Calculated properties

According to PBEsol, V_Ge[0] (site 3 of 3) in SnGe3Si10 (space group Cm, No. 8) (28-atom supercell, referenced to the pure elements) (remark: doubtful) has an E_f of 2.6 eV.
At the r2SCAN level, the (110) face of Mo-Rh-Al compound MoRh3Al2 (space group P4/mmm, No. 123) (t_film = 4.0 Å) (remark: doubtful) shows a DOS within ~0.2 eV of E_F of 0.942 states/eV per atom.